Computed values

According to r2SCAN+U, Ni(ClO4)2 (nickel perchlorate) in Pa-3 has a magnetic moment of 0.00 Bohr magnetons per atom.
According to r²SCAN, CsCl-type ammonium chloride in P-43m has an energy of the first peak relative to the first inflection point of 0.5 eV.